Simulation summary

Within r2SCAN+rVV10, a free-standing (001) film of 6 cation layers cut from monoclinic (P21/c) Hf0.5Zr0.5O2 (Hf and Zr in alternate planes, 2×1 cell, bare, doped with 1 Be for Hf and 1 O vacancy per 53 Å² cell, dopants in the second cation layer at the face with the lower vacuum level before doping) (remark: not checked against measurements) is found to have a mean doping-induced bond-vector change in cation layer 1 from the face with the higher pre-doping vacuum level of 0.05 Å, a mean doping-induced bond-vector change in cation layer 2 from the face with the higher pre-doping vacuum level of 0.06 Å, a mean doping-induced bond-vector change in cation layer 3 from the face with the higher pre-doping vacuum level of 0.10 Å, a mean doping-induced bond-vector change in cation layer 4 from the face with the higher pre-doping vacuum level of 0.23 Å, a mean doping-induced bond-vector change in cation layer 5 from the face with the higher pre-doping vacuum level of 0.73 Å and a mean doping-induced bond-vector change in cation layer 6 from the face with the higher pre-doping vacuum level of 0.75 Å.
polar orthorhombic (Pca21) ZrO2 with La on 6.25% of the cation sites and compensating vacancies on 1.56% of the O sites ((111) film at +1% biaxial strain, one quasi-random Zr30La2O63 cell, uniform polarization reversal with oxygen crossing the cation planes, through Pbcm) was studied in LDA (remark: the same calculation in r2SCAN+rVV10 missed its lab check; real films switch at far lower fields), where its theoretical intrinsic coercivity from the steepest slope of the polarization-reversal path, forward equals 16.7 MV/cm and its backward intrinsic coercive field (maximum-slope estimate from the switching path) equals 15.4 MV/cm.
A surface Mo atom (bonded to 10 Mo, and to N of the adsorbate; 0.1 Å above the adsorbate-free surface's top heavy atom) beside intact adsorbed SiH2(NMe2)2 on adsorbate-free Mo(110) (coverage 0.89 × 10¹⁴ cm⁻²) was studied in PBEsol ΔSCF on r2SCAN+rVV10 geometries (remark: its lab check passed, but had no case like this), where its Mo 3d5/2 binding energy (referenced to the Fermi level, calibrated to one measured line) equals 227.83 eV and its ΔEB(Mo 3d5/2) relative to the substrate line equals -0.07 eV.
Within rev-vdW-DF2, CH₃CH₂CH₂CH₃ on Ir(100) is found to have a ΔZPE_ads of -0.07 eV, a sum of net atomic Bader charges over the adsorbate of 0.08 e, an adsorption-induced work function change at a coverage of one adsorbate per 1.19 nm² of -0.62 eV and a highest adsorbate normal-mode frequency (harmonic approximation) of 3020 cm-1.
Within TASK on r2SCAN+rVV10 geometries, 2H-MoTe2 (P63/mmc) with Br on 1% of the Te sites (2.6×10²⁰ cm⁻³) (bulk layered crystal, periodic array of neutral dopants, at the undoped r2SCAN+rVV10 lattice, site symmetry m, no spin-orbit coupling) (remark: not checked against measurements; another form is close in energy, and other methods may prefer it) is found to have a spin magnetic moment per dopant atom of 1 μ_B, a Br magnetic moment of 0.01 μ_B and a magnetic moment on the nearest neighbors of Br of 1.50 μ_B.
Within r2SCAN+rVV10, adsorbed HI on a bare monoclinic HfO₂ (1̄11) surface (coverage 0.76 per nm², reacted: split into I (on Hf) and H (on O), 1 I-H bond opened) (remark: not checked against measurements; other products may be lower) is found to have an E_ads for reactive adsorption from the gas phase (negative if exothermic) of -2.27 eV.
Within rev-vdW-DF2, CH₃CHI on the Ru(0001) surface at a trimethylenemethane precoverage of 2.9 nm⁻² (1.02 nm² cell, tmm: trimethylenemethane) (remark: this method missed its lab check on clean surfaces) is found to have a formation energy w.r.t. CH₄(g) + HI(g) + H₂(g) of 1.63 eV and a ΔΔE_ads vs. clean surface (positive = weaker binding) of -0.26 eV.
An O atom (neighbours In at 2.05 Å (which has 6 O), In at 2.13 Å (6 O), In at 2.14 Å (6 O)) in amorphous In2O3 (defect-free, quenched sample 6, 1 eV broadening, energy scale calibrated to ZnO's measured peak) was studied in r2SCAN with half a core hole (remark: not checked against measurements; a learned potential made the glass), where its O K-edge XAS peak cross-section (1st of 3 peaks) equals 0.86 Mb, its σ_peak (O K-edge, 2nd of 3 peaks) equals 1.01 Mb and its O K-edge XANES peak cross-section (peak 3 of 3) equals 0.98 Mb.
Within HSE06-D3(BJ)//r2SCAN+rVV10, the reaction Zr(tfac)3* + F* → Zr vacancy + ZrF(tfac)3(g) (tfac = trifluoroacetylacetonate) at a top Zr atom (originally bonded to 6 F; already out on the surface, 6.4 Å from its lattice site) on surface-fluorinated monoclinic ZrO₂(1̄11) (F coverage: 18.0 atoms/nm²) (surface: rebuilt, cell area: 1.33 nm²) (remark: not checked against measurements; crowded by its periodic images; includes a rearrangement of the surface; the surface has many rebuilt forms, and lower ones may exist; the surface is metastable, as it has a lower form) is found to have a desorption energy of the volatile etch product of 3.56 eV.
Within G0W0@ωB97X-D3(BJ)//ωB97X-D3(BJ), gaseous Hf(NHtBu)(OMe)3 (name: (tert-butylamido)trimethoxohafnium) (remark: not checked against measurements) is found to have a negative of the energy of occupied level 7 relative to vacuum, counted from the highest, degenerate levels grouped of 12.0 eV, a negative of the energy of occupied level 8 relative to vacuum, counted from the highest, degenerate levels grouped of 13.0 eV, a negative of the energy of occupied level 9 relative to vacuum, counted from the highest, degenerate levels grouped of 13.0 eV, a negative of the energy of occupied level 10 relative to vacuum, counted from the highest, degenerate levels grouped of 13.7 eV, a negative of the energy of occupied level 11 relative to vacuum, counted from the highest, degenerate levels grouped of 14.0 eV and a negative of the energy of occupied level 12 relative to vacuum, counted from the highest, degenerate levels grouped of 15.1 eV.
Interstitial N in monoclinic ZrO2 (P21/c) (net spin 1 μB at charge +4 and 0 μB at charge +3, in a metastable form at charge +3) was studied in r²SCAN (remark: one charge is never the lowest (negative U); such values missed their lab check), where its effective phonon frequency ħΩ for charge state +4 in the +4/+3 configuration coordinate diagram equals 47 meV, its E_rel (q = +3, from the q = +4 geometry) equals 1.74 eV, its Huang–Rhys factor S for relaxation in charge state +3 from the geometry of charge state +4 equals 31, its effective phonon frequency ħΩ for charge state +3 in the +4/+3 configuration coordinate diagram equals 53 meV and its PL band width W(0 K) for electron capture by the +4 state equals 0.73 eV.
The band of the C-C stretch of CH3 bonded to C (mixed with the rock of CH3 bonded to C; antisymmetric N-C stretch of CH2 bonded to C and N; the higher in wavenumber of 2 such; one mode per cell) at the reacting site before the step O-H* + O-SiH2(NEt2)* → (O)2SiH2* + HNEt2 (earlier: SiH2(NEt2)2 binds at O-H and loses NEt2 as HNEt2) on amorphous InGaZnO4 with 6.9 OH per nm² (1.2 nm² cell) was studied in GGA-PBEsol (remark: one small patch, and a learned potential made the glass), where its average interatomic distance in the bonds that stretch equals 1.519 Å.
the reaction Ni(CO)₄* → Ni(CO)₃* + CO* on the Al/Ni termination of NiAl(110) precovered by CO at 4.3 per nm² (A = 0.94 nm²) was studied in r2SCAN+rVV10//rev-vdW-DF2 (remark: the same calculation in rev-vdW-DF2 missed its lab check on clean surfaces' barriers; any barrier to entering the layer is left out), where its Ea,app (from the gas-phase reactant) equals -1.84 eV.
The ligand transfer Cl* + Sn(acac)2 → acac* + SnCl(acac), which hands acac to a top Zn atom (originally bonded to 4 Cl) on δ-ZnCl₂(100) surface (cell area 1.82 nm²) was studied in RPBE//r2SCAN+rVV10 (remark: r2SCAN+rVV10 missed its lab check on barriers; a lower path may exist; no saddle was found), where its Ea from the adsorbed state equals 1.37 eV.
Within DD-RSH-CAM, Pt in an interstitial position in monoclinic arsenic tritelluride is found to have a d_min(Pt–As), q = +3 of 2.46 Å, a d_min(Pt–As), q = +2 of 2.45 Å, a d_min(Pt–As), q = +1 of 2.45 Å and a d_min(Pt–As), q = 0 of 2.45 Å.
Cr on Al's site in rhombohedral LaAlO3 (R-3c) (net spin 2 μB at charge +1 and 3 μB at charge 0) was studied in r²SCAN (remark: the carrier changes its orbital on the way; such barriers missed their lab check, and real ones can be far lower), where its classical barrier to electron trapping by the defect in charge state +1, from configuration-coordinate curves equals 1.62 eV, its non-radiative electron-capture barrier by Marcus theory, starting from charge state +1 equals 1.76 eV and its Marcus hole-capture barrier, q = 0 equals 0.01 eV.
Within PBE0-D3(BJ)//ωB97X-D3(BJ), the gas-phase ligand exchange Ir(acac)3 + AlH3 → IrH(acac)2 + AlH2(acac) (acac: acetylacetonate) (remark: not checked against measurements) is found to have a molar reaction enthalpy ΔrH at T = 298 K of -185.2 kJ/mol.
Within rev-vdW-DF2, an ordered monolayer of the alkyne C14H26 (R-C≡CH → RCC* + ½ H2, R = dodecyl) on bare Al(111) (4.84 molecules per nm², 1 per cell) (remark: not checked against measurements) is found to have a work function of the bare surface of 4.32 eV.
Within HSE06-D3(BJ)//r2SCAN+rVV10, the reaction Al(THF)* + 3 F* → Al vacancy + AlF3(THF)(g) at a top Al atom (originally bonded to 6 F) on α-AlF₃(011̄2) at the hexacoordinated surface site (cell area 1.92 nm²) (remark: not checked against measurements; a state may be metastable) is found to have a desorption energy of the volatile etch product of 5.27 eV.
Within optB86b-vdW, a bilayer of H-WSeTe (Se-W-Te from the bottom) midway between AbA BcB and AbA CaC stacking (sites labeled bottom to top, uppercase for anions and lowercase for cations) (remark: not checked against measurements; sensitive to the choice of valence shells) is found to have a total energy referenced to the AbA BcB-stacked structure of 22.03 meV per unit cell and a d_int (distance between the layers' facing atomic planes) of 3.449 Å.
A substitutional Se impurity at the S site in stibnite antimony sulfide (Pnma) (Wyckoff 4c, CN = 3 (Sb), d_avg = 2.75 Å) was studied in r2SCAN+rVV10 (remark: this charge state isn't settled), where its d_min(Se–S), q = +2 equals 2.28 Å, its off-centre displacement of the Se atom at charge +2 equals 0.48 Å, its d_min(Se–Sb), q = -2 equals 2.68 Å and its off-centre displacement of the Se atom at charge -2 equals 0.08 Å.
Within rev-vdW-DF2, the dissociation step *CH₃N(C)CHCNC → *CH₃N(C)CHC + *CN on the (0001) facet of Co (remark: not checked against measurements) is found to have a ΔrE for separately adsorbed species of -0.48 eV.
Within ωB97M-V/SMD//B3LYP-D4, H₃PO₄-aided hydrolysis (aq) of Si-O in SiF₂-O, ring SiF₂O(SiH₂O), strained SiO₂ cluster model (3 additional explicit H₂O, etchant at 1 mol L⁻¹, associative reaction path) (remark: this method missed its lab check; in ωB97M-V/SMD it lies below a neighboring minimum, so is no barrier from that side) is found to have a ΔG(separated reactants → TS2) for Si–O bond cleavage with 2 transfers of H at 25 °C of -27.8 kJ/mol.
Within HSE06-D3(BJ)//r2SCAN+rVV10 with a ωB97M-V cluster correction, the etch step (*Ge)GeBr3 + F(g) → *Ge• + GeBr3F(g) (F• breaking the last Ge-Ge back bond; once the site has reacted with 2 Br2) on mono-Br-terminated Ge(100)-(2×1) (one Br bonded to each dimer atom) (cell area 1.28 nm²) (remark: r2SCAN+rVV10 missed its lab check on barriers; includes the strain of a crowded layer; semilocal DFT tends to lower or remove radicals' barriers) is found to have an Ea from the adsorbed state of 0.08 eV and an apparent activation barrier relative to the separated reactants of -0.57 eV.